Calculated properties

Formula & Symmetry & Case & Method & Volume [Å³ per atom] \\
\hline
MoW$_2$Se$_4$Te$_2$ & P3m1, no. 156 & -0.75% equibiaxial strain in (0001) & HSE06+D3 & 22.1 \\